MgHgTe2 (I-42d) by DFT-HSE06 → theoretical bandgap energy 1.57 eV
zinc-blende MgSe (F-43m), Cd substituting for Mg, 1 in 27 by DFT-PBEsol → substitution energy 1.30 eV